Computed values

[HSE06] ordered NaCl₀.₈Br₀.₂ (C2/m), (110) facet, 7.6 Å film: EA = 1.79 eV
[r2SCAN+D4] LiCl (P4₂/mnm), (110) facet, 11.6 Å film: EA = 1.44 eV
[optB88-vdW] MgSiPAs (I212121), Se substituting for As, 1 in 10 (remark: doubtful: it includes the strain energy of another functional's geometry): substitutional energy = 0.35 eV
[PBEsol] CaLa₂Ag₆ (P6/mmm): density of states within about 0.4 eV of the Fermi energy = 0.699 states/eV per atom